A two-dimensional crystal of ZrSnS4 was studied in DFT (r2SCAN), where its electron affinity equals 6.33 eV. Within optB88-vdW, ordered Mo0.5W0.5S2 (space group P-6m2, hexagonal) ((0001) biaxial strain, ε = -1%) (remark: without LO-TO splitting) is found to have a top optical phonon of 456 cm-1.